{"formula": "α-cristobalite SiO2(101) with 4.9 single silanols per nm²", "case": "band of the O-H stretch of weakly hydrogen-bonded OH bonded to Si (the lower in wavenumber of 2 such; 2 modes per cell) at the reacting site before the step O-H* + SiMe2(NMe2)2 → O-SiMe2(NMe2)* + HNMe2, 1.6 nm² cell", "xc": "PBEsol", "remark": "not checked against measurements", "out-of-plane IR intensity per cell [km/mol]": 28}